Computed values

Au<sub>2</sub>TiAl (space group #225)
functional: DFT (r2SCAN)
volume: 16.5 Å³/atom

SrCaSb (space group #139), 6 GPa
functional: DFT (r2SCAN)
remark: without LO-TO splitting
highest zone-center phonon frequency: 240 cm-1